Calculated properties

Crystal  Space group  Method  Imaginary part of the interband dielectric function averaged over 800–2500 nm  Spectrally averaged (700–1350 nm) volume-normalised absorption of a small nanosphere in water [μm² per μm³]  Spectrally averaged (400–700 nm) volume-normalised absorption of a small nanosphere in water [μm² per μm³]
tetragonal Ti4MoSe4  #87  DFT-r2SCAN  32.5  5.6  18.3
trigonal Fe2Co3Ga  #164  DFT-r2SCAN  16.9  5.6  13.0
ScOsGe  P-62m  DFT-r2SCAN  10.3  2.32  9.2
Sr3Pt3Si  Pmmn  DFT-r2SCAN  25.0  6.8  22.3